First-principles data

Within hybrid DFT (HSE06), an As-on-Ge substitution (AsGe) in Ni7GeSb2P2 in I4/mmm (1 in 4) is found to have a DOS within ~0.4 eV of E_F of 0.334 states/eV per atom.

MnPd2In in Fm-3m was studied in DFT (r2SCAN), where its DOS within ~0.4 eV of E_F equals 0.415 states/eV per atom, its degree of spin polarisation around E_F equals -16.95 % and its largest local spin magnetic moment μ_spin equals 4.304 μ_B. When it is measured, the ordered moment is 4.3 μB (cubic, for Mn, 4.2 K).

Mg3Pt3Zn2 in P63/mcm was studied in DFT (PBEsol), where its DOS within ~0.4 eV of E_F equals 0.355 states/eV per atom.

Within DFT (PBEsol), neutral Cu on the Hf site (CuHf) in Cu2HfAs2 in P-3m1 (30-atom cell) is found to have a DOS within ~0.4 eV of E_F of 0.284 states/eV per atom.

Within TASK, a neutral Pt interstitial (Pt_i) in Pt2Au13 in P-1 (30-atom cell) is found to have a DOS within ~0.4 eV of E_F of 0.310 states/eV per atom.

TiZrCN in R3m was studied in MS2, where its DOS within ~0.4 eV of E_F equals 0.283 states/eV per atom.

Ta substituting for Mg in MgCu2O3 in Pmmn (1 in 8) was studied in r2SCAN+D3(BJ)-ATM, where its DOS within ~0.4 eV of E_F equals 0.418 states/eV per atom.

Within DFT (r2SCAN), TaAl2C2 in P63/mmc (remark: doubtful: the average over energy may be far from the value at the Fermi level itself, and can even change the other way) is found to have a DOS within ~0.4 eV of E_F of 0.215 states/eV per atom.

Cl substituting for C in Mo2C in Pbcn (1 in 8) was studied in rMGGAC, where its DOS within ~0.4 eV of E_F equals 0.577 states/eV per atom.

Within hybrid DFT (HSE06), a K-on-Cs substitution (KCs) in CsF2 in I4/mmm (12.5% K) (remark: doubtful: this method may have relaxed the cell to another structure than the given one) is found to have a DOS within ~0.4 eV of E_F of 0.464 states/eV per atom.

Within MS-B86bl, a neutral Y interstitial in Y3Zn11 in C2/m (28-atom cell) is found to have a DOS within ~0.4 eV of E_F of 0.403 states/eV per atom.

Within mBEEF, a Tl-on-Sn substitution (TlSn) (next to 1 Ge, 1 Si and 2 Sn) in SnGe2Si4 in P1 (1 in 4) is found to have a DOS within ~0.4 eV of E_F of 0.041 states/eV per atom.